Computed values

* BeAg2SiTe4 [I-4]: HLE17 optical absorption threshold at 10 per micron 1.994 eV, optical reflectivity at a wavelength of 589 nm 34.45 %, refractive index at 589 nm 3.596, extinction coefficient κ (λ = 589 nm) 0.904, refractive index at 193 nm 1.798, extinction coefficient κ (λ = 193 nm) 2.063
* Ir3NbY2 [P6_3/mmc], Sc-for-Nb substitution (Sc_Nb), 1-in-6 replacement: r2SCAN density of states within about 0.4 eV of the Fermi energy 0.603 states/eV per atom
* HfSeTe, free-standing 2D crystal: HSE12s (remark: doubtful) ionization potential (IP) 5.2 eV
* anti-rutile Ti2N, In-for-Ti substitution (In_Ti), 1-in-16 replacement: rev-vdW-DF2 (remark: doubtful: it includes the strain energy of another functional's geometry) ΔE_sub 3.9 eV